Calculated properties

With vdW-DF-C09, we obtain for a MnK2Cl4Br2(1 0 1) slab [I4/mmm] (17.0 Å thick layer) a theoretical electronic band gap of 0.9 eV.

Calculations on Sn3Cr2Si [C2] with PBEsol (remark: not the ground state) yield a net spin moment of 0.7 μB per atom.